amorphous InGaZnO4 with 6.9 OH per nm², Zn atom (in C2H5Zn; bonded to C, and to 2 O of the surface) of the adsorbed product of the step O-H* + ZnEt2 → O-ZnEt* + C2H6, coverage 0.86 per nm² by PBEsol ΔSCF on r2SCAN+rVV10 geometries (remark: its lab check passed, but had no case like this; one small patch, and a learned potential made the glass; the surface is metastable, as it has a lower form; its calibration, in a metal, may not carry over; the product may have lower forms) => Zn 2p3/2 binding energy (referenced to the vacuum level of the adsorbate-free surface, calibrated to one measured line) 1026.78 eV
hydroxylated w-ZnO(0001) with a bridging OH coverage of 5.6 nm⁻², surface Zn atom (bonded to 3 O, and to S of the adsorbate; 1.3 Å below the adsorbate-free surface's top heavy atom; one of 2 alike) beside the adsorbed product of the step OH* + EtSH → SEt* + H2O, coverage 0.92 per nm² by PBEsol ΔSCF on r2SCAN+rVV10 geometries (remark: its lab check passed, but had no case like this; the slab has an unscreened polarization field; the slab's own field lowers the top's lines by roughly 0.2 eV against the substrate's; its calibration, in a metal, may not carry over; the product may have lower forms) => Zn 2p3/2 binding energy (referenced to the vacuum level of the adsorbate-free surface, calibrated to one measured line) 1024.40 eV